Computed values

Calculations on [Ce(C2O4)(OH)(H2O)5]+ (solvent: water) (square antiprismatic, singlet, ligand bound by 2 carboxyl O; ligand, in any protonation state: oxalate) with ωB97M-V/SMD//B3LYP-D4 with no outer waters yield an intrinsic atomic orbital (IAO) charge of the Ce atom of 1.42 e, a net IAO partial charge on the bound oxalate of -1.20 e, a ⟨q_IAO⟩ of the H₂O ligands of 0.20 e, a net charge of the coordinated OH group in the intrinsic atomic orbital basis of -0.20 e and a q_IAO(most positive H) of 0.435 e.